Calculated properties

r2SCAN meta-GGA gives the (010) surface of ZnBi2F8 in C2/m (3.7 Å film) a surface formation energy of 0.4 J m-2.
r2SCAN meta-GGA predicts that the (001) surface plane of orthorhombic Ti₃W in No. 63 (4.4 Å film) has a surface formation energy of 2.1 J m-2.
r2SCAN meta-GGA predicts that the (001) surface of Pt8PdAl2 in C2/m (17.8 Å film) has a surface formation energy of 1.9 J m-2.
HSE06 hybrid DFT gives the (010) surface of MgCd2Se3 in Imm2 (19.2 Å film) a surface formation energy of 0.3 J m-2.
PET-OMat-S (machine-learned potential) gives the (110) surface plane of tetragonal HfTiPdCu in No. 99 (9.1 Å film) a surface formation energy of 1.6 J m-2.
HSE06 hybrid DFT predicts that the (101̄0) surface plane of hexagonal Hf₆VAs₂ in No. 189 (19.1 Å film) (remark: doubtful: it includes the strain energy of another functional's geometry) has a surface formation energy of 1.4 J m-2.
BEEF-vdW predicts that the (010) surface plane of monoclinic LiAg₃Ru₂O₆ in No. 12 (4.4 Å film) (remark: doubtful: it includes the strain energy of another functional's geometry) has a surface formation energy of 1.1 J m-2.
HSE06 hybrid DFT gives the (001) surface plane of tetragonal Ba₂AuO₄ in No. 139 (12.9 Å film) (remark: doubtful: it includes the strain energy of another functional's geometry) a surface formation energy of 0.5 J m-2.
DFT (PBEsol) predicts that the (110) surface plane of monoclinic Zr₂VN₂ in No. 12 (8.2 Å film) has a surface formation energy of 2.8 J m-2.
DFT-LDA predicts that the (11-20) surface of Ca3SeC3 in P-6m2 (6.1 Å film) (remark: doubtful: it includes the strain energy of another functional's geometry) has a surface formation energy of 1.1 J m-2.
HSE06 hybrid DFT predicts that the (010) surface plane of monoclinic ordered W₀.₅Mo₀.₅Si₀.₅Ge₁.₅ in No. 8 (9.8 Å film) (remark: doubtful: it includes the strain energy of another functional's geometry) has a surface formation energy of 2.5 J m-2.
r2SCAN meta-GGA predicts that the (001) surface plane of tetragonal La₉Ga₄ in No. 87 (7.6 Å film) has a surface formation energy of 0.9 J m-2.